Q: What does r2SCAN+rVV10 give for triclinic C$_{15}$H$_{9}$F$_{5}$N$_{2}$O [P-1]?
A: The electrons per atom (filled shells, N 2p) is 3.3, the band centre from the valence band top (filled shells, N 2p) is -3.89 eV, the electrons per atom (filled shells, F 2p) is 5.0 and the band centre from the valence band top (filled shells, F 2p) is -6.90 eV.

Q: What does DFT-r2SCAN give for HoMoO4F [P2_1/c]?
A: The electrons per atom (filled shells, Ho 5d) is 1.1, the band centre from the valence band top (filled shells, Ho 5d) is -3.01 eV, the electrons per atom (filled shells, Mo 4d) is 3.4, the band centre from the valence band top (filled shells, Mo 4d) is -3.67 eV, the electrons per atom (filled shells, O 2p) is 4.7 and the band centre from the valence band top (filled shells, O 2p) is -1.94 eV.

Q: What does DFT-r2SCAN give for monoclinic Sc$_{8}$Ga$_{2}$Si [C2/m]?
A: The electrons per atom (filled shells, Si 3p) is 3.4 and the band centre from the Fermi level (filled shells, Si 3p) is -2.68 eV.

Q: What does DFT-r2SCAN give for tetragonal Ba$_{2}$Mg$_{3}$In$_{4}$Al [P-4m2]?
A: The electrons per atom (filled shells, Ba 5p) is 6.0, the band centre from the Fermi level (filled shells, Ba 5p) is -13.80 eV, the electrons per atom (filled shells, In 5s) is 1.4, the band centre from the Fermi level (filled shells, In 5s) is -5.36 eV, the electrons per atom (filled shells, In 5p) is 3.0 and the band centre from the Fermi level (filled shells, In 5p) is -1.80 eV.

Q: What does DFT-r2SCAN give for monoclinic MgPd$_{3}$Pt$_{6}$ [P2$_{1}$/m]?
A: The electrons per atom (filled shells, Pd 4d) is 9.3, the band centre from the Fermi level (filled shells, Pd 4d) is -2.69 eV, the electrons per atom (filled shells, Pt 5d) is 9.0 and the band centre from the Fermi level (filled shells, Pt 5d) is -3.20 eV.

Task: estimate the r2SCAN+rVV10 result for CsNaThBr6 [P-31c].
Answer: electrons per atom (filled shells, Cs 5p) 6.0, band centre from the valence band top (filled shells, Cs 5p) -6.11 eV, electrons per atom (filled shells, Th 6d) 2.1, electrons per atom (filled shells, Th 5f) 0.6, band centre from the valence band top (filled shells, Th 5f) -0.52 eV and electrons per atom (filled shells, Br 4p) 5.5

Q: What does DFT-r2SCAN give for rhombohedral Ga$_{3}$O$_{3}$N [R-3m]?
A: The electrons per atom (filled shells, N 2p) is 4.3 and the band centre from the valence band top (filled shells, N 2p) is -2.09 eV.

Task: estimate the r2SCAN+rVV10 result for triclinic C$_{9}$H$_{16}$N$_{2}$O$_{3}$ [P-1].
Answer: electrons per atom (filled shells, C 2p) 2.7, band centre from the valence band top (filled shells, C 2p) -4.73 eV, electrons per atom (filled shells, H 1s) 0.7, band centre from the valence band top (filled shells, H 1s) -4.63 eV, electrons per atom (filled shells, O 2p) 4.7 and band centre from the valence band top (filled shells, O 2p) -3.13 eV

Q: What does DFT-r2SCAN give for orthorhombic NbNiPd [Cmcm]?
A: The electrons per atom (filled shells, Nb 4d) is 4.3, the band centre from the Fermi level (filled shells, Nb 4d) is -2.68 eV, the electrons per atom (filled shells, Ni 3d) is 8.8, the band centre from the Fermi level (filled shells, Ni 3d) is -2.11 eV, the electrons per atom (filled shells, Pd 4d) is 9.2 and the band centre from the Fermi level (filled shells, Pd 4d) is -3.53 eV.

Q: What does DFT-r2SCAN give for tetragonal VWMn$_{2}$ [P4/mmm]?
A: The electrons per atom (filled shells, V 3d) is 3.9, the band centre from the Fermi level (filled shells, V 3d) is -2.12 eV, the electrons per atom (filled shells, W 5d) is 5.1, the band centre from the Fermi level (filled shells, W 5d) is -2.80 eV, the electrons per atom (filled shells, Mn 3d) is 5.8 and the band centre from the Fermi level (filled shells, Mn 3d) is -2.44 eV.

Task: estimate the DFT-r2SCAN result for Nb3Rh3Pd2 [Pmmm].
Answer: electrons per atom (filled shells, Nb 4d) 4.1, band centre from the Fermi level (filled shells, Nb 4d) -2.68 eV, electrons per atom (filled shells, Rh 4d) 8.2, band centre from the Fermi level (filled shells, Rh 4d) -2.98 eV, electrons per atom (filled shells, Pd 4d) 9.1 and band centre from the Fermi level (filled shells, Pd 4d) -3.96 eV

Q: What does r2SCAN+U give for monoclinic K$_{2}$CeMnO$_{4}$ [P2/m]?
A: The electrons per atom (filled shells, K 3p) is 5.9, the band centre from the valence band top (filled shells, K 3p) is -13.49 eV, the electrons per atom (filled shells, Ce 5d) is 1.5, the band centre from the valence band top (filled shells, Ce 5d) is -3.39 eV, the electrons per atom (filled shells, Ce 4f) is 0.9 and the band centre from the valence band top (filled shells, Ce 4f) is -1.86 eV.